{"compound": "Ga6AlAsSb6", "space_group": "Imm2", "system": "-0.5% uniaxial strain along [100]", "method": "DFT-r2SCAN", "softest optical mode frequency at q = 0 (negative if unstable) [cm^-1]": 40.84}
{"compound": "NiVSrAs2", "space_group": "I-4m2, no. 119", "method": "DFT-PBEsol", "formation enthalpy [eV atom⁻¹]": -0.72}
{"compound": "ZrSr6O8", "space_group": "Fm-3m, no. 225", "system": "+4.5% uniaxial strain along [111], other dimensions held", "method": "vdW-DF3-opt2", "calculated energy gap [eV]": 3.45}
{"compound": "Ba5SrSe2Te4", "space_group": "C2/m", "method": "DFT-r2SCAN", "average ε∞": 5.149, "directionally averaged long-wavelength refractive index": 2.269}
{"compound": "CaFe2Si2", "space_group": "I4/mmm", "system": "+1% uniaxial strain along [100]", "method": "HSE12", "remark": "doubtful", "strain energy per atom [meV per atom]": 0.675, "uniaxial stress (tension positive) [GPa]": 1.325}
{"compound": "LaSeCl", "space_group": "Pnma, no. 62", "method": "optB88-vdW", "formation enthalpy [eV atom⁻¹]": -2.57}
{"compound": "ZnAg2", "space_group": "I4/mmm, no. 139", "method": "DFT-r2SCAN", "volume per atom [Å³ per atom]": 16.1}
{"compound": "In7P2AsSb4", "space_group": "R3m", "method": "DFT-PBEsol", "formation enthalpy [eV atom⁻¹]": -0.08}